1. Gd2OSe2 (space group Pnma): r2SCAN maximum phonon frequency 482 cm⁻¹, highest LO phonon frequency at Γ 482 cm⁻¹, average phonon frequency 178 cm⁻¹, Debye temperature from the mean lattice vibrational frequency 341 K, largest frequency gap in the phonon band structure 104 cm⁻¹, zero-point vibrational energy 33.1 meV/atom